Calculated properties

bare TiN(100) slab, RuO4 adsorbed on a full inhibitor layer of 1-hexyne (bound by BuCCH → C6H9* + ½ H2; 5.6 per nm²), less one molecule per cell,, 1.78 nm² supercell | r2SCAN+rVV10 (remark: not checked against measurements; its electronic state is in doubt; the adsorbed precursor is ionized, so this holds only at about one per cell) | molecular adsorption energy (negative if bound) -1.03 eV
clean (111) facet of Cu, H2O adsorbed on a full inhibitor layer of CF3COOH (bound by CF3COOH → C2O2F3* + ½ H2; 6.1 per nm²), 1.48 nm² supercell | rev-vdW-DF2//r2SCAN+rVV10 (remark: r2SCAN+rVV10 missed its lab check on layers' densities and losses; includes a rearrangement of the surface) | molecular adsorption energy (negative if bound) -0.71 eV
clean (110) facet of W, tetrakis(dimethylamido)hafnium adsorbed on a full inhibitor layer of (tert-butyl)(dimethylamino)dimethylsilane (bound by SiMe2(tBu)(NMe2) → SiC8H20N* + ½ H2; 2.0 per nm²), less one molecule per cell,, 1.48 nm² supercell | rev-vdW-DF2//r2SCAN+rVV10 (remark: not checked against measurements) | molecular adsorption energy (negative if bound) -0.71 eV
bare amorphous HfO2, (1-ethyl-1,4-cyclohexadiene)(ethylbenzene)ruthenium adsorbed, 1.19 nm² cell | ωB97M-V//r2SCAN+rVV10 (remark: not checked against measurements; one patch of a glass that a learned potential made) | molecular adsorption energy (negative if bound) -1.85 eV
Cu2O(100) with 5.6 bridging OH per nm² (a model of copper's native oxide), carrying the product of Mo(C6H6)2 → C12H11Mo* + H* (by C-H scission), H2 adsorbed, 1.43 nm² supercell | optB88-vdW//r2SCAN+rVV10 (remark: not checked against measurements; the precursor's own reaction is doubtful) | molecular adsorption energy (negative if bound) -0.13 eV
clean (111) facet of Pt, H2O adsorbed on a full inhibitor layer of pyridine (bound by pyridine → C5H4N* + ½ H2; 4.2 per nm²), 1.67 nm² supercell | r2SCAN+rVV10 (remark: this method missed its lab check on layers' densities and losses) | molecular adsorption energy (negative if bound) -0.32 eV
clean (0001) facet of Co, MoCl5 adsorbed on a full inhibitor layer of butanal (bound by butanal → C4H7O* + ½ H2; 6.1 per nm²), less one molecule per cell,, 1.47 nm² supercell | rev-vdW-DF2//r2SCAN+rVV10 (remark: not checked against measurements; it binds more strongly between the inhibitors; the adsorbed precursor is ionized, so this holds only at about one per cell; the inhibitors move aside, over an unknown barrier; the reference layer relaxed to a lower form) | molecular adsorption energy (negative if bound) -1.07 eV
a-SiO$_2$ slab with 4.1 surface OH per nm², HfCl4 adsorbed on a full inhibitor layer of (tert-butyl)(dimethylamino)dimethylsilane (bound by SiMe2(tBu)(NMe2) + H* → SiC6H15* + C2H7N; 2.1 per nm²), 1.45 nm² supercell | r2SCAN+rVV10 (remark: not checked against measurements; one patch of a glass that a learned potential made; the slab has a lower form) | molecular adsorption energy (negative if bound) -0.77 eV
hydroxylated h-La$_2$O$_3$(0001) with 10.0 OH nm⁻², MoO2Cl2 adsorbed on a full inhibitor layer of aniline (bound by aniline + OH* → C6H6N* + H2O; 3.3 per nm²), 1.20 nm² supercell | rev-vdW-DF2//r2SCAN+rVV10 (remark: not checked against measurements; the slab has a lower form; the surface has many forms, and lower ones may exist) | molecular adsorption energy (negative if bound) -0.65 eV
bare Ru(0001), H2O adsorbed on a full inhibitor layer of N,N-dimethylaniline (bound by PhNMe2 → C8H10N* + ½ H2; 1.9 per nm²), 1.57 nm² cell | rev-vdW-DF2//r2SCAN+rVV10 (remark: r2SCAN+rVV10 missed its lab check on layers' densities and losses) | molecular adsorption energy (negative if bound) -0.38 eV
β-Si3N4(0001) with 6.0 OH and 6.0 NH per nm², carrying the product of O-H* + Mo(PhEt)2 → O-Mo(PhEt)(PhEt·H)*, H2 adsorbed, 1.50 nm² supercell | ωB97M-V//r2SCAN+rVV10 (remark: not checked against measurements; the reference surface relaxed to a lower form; the slab has a lower form) | molecular adsorption energy (negative if bound) -0.09 eV
bare tetragonal W2N(001), of the β-Mo2N type, MoO2Cl2 adsorbed on a full inhibitor layer of (dimethylamino)trimethylsilane (bound by SiMe3(NMe2) → SiC5H14N* + ½ H2; 2.0 per nm²), less one molecule per cell,, 1.46 nm² cell | rev-vdW-DF2//r2SCAN+rVV10 (remark: not checked against measurements; a better pose may have been missed; its electronic state is in doubt; the slab has a lower form) | molecular adsorption energy (negative if bound) -5.15 eV
W-terminated WC(0001), bare, tricarbonyl(trimethylenemethane)ruthenium adsorbed on a full inhibitor layer of (dimethylamino)trimethylsilane (bound by SiMe3(NMe2) → SiC4H12N* + CH3*; 1.1 per nm²), 0.88 nm² supercell | rev-vdW-DF2//r2SCAN+rVV10 (remark: not checked against measurements) | molecular adsorption energy (negative if bound) -3.36 eV
clean (110) facet of Mo, MoF6 adsorbed on a full inhibitor layer of 3-hexyne (bound by hexyne → C6H9* + ½ H2; 3.3 per nm²), 1.54 nm² supercell | optB88-vdW//r2SCAN+rVV10 (remark: not checked against measurements; it binds more strongly between the inhibitors; the adsorbed precursor is ionized, so this holds only at about one per cell) | molecular adsorption energy (negative if bound) -1.42 eV
AlN(0001), with NH2 on three in four of the top Al atoms and NH3 on the rest, carrying the product of Mo(PhEt)2 → Mo(PhEt)* + PhEt, H2 adsorbed, 1.00 nm² supercell | HSE06-D3(BJ)//r2SCAN+rVV10 (remark: not checked against measurements; its electronic state is in doubt; the polar slab has an unscreened field; the precursor's own reaction is doubtful) | molecular adsorption energy (negative if bound) -0.09 eV
Si(110), with one H on each top Si atom, Ge2H6 adsorbed, 1.25 nm² cell | r2SCAN+rVV10 (remark: not checked against measurements) | molecular adsorption energy (negative if bound) -0.24 eV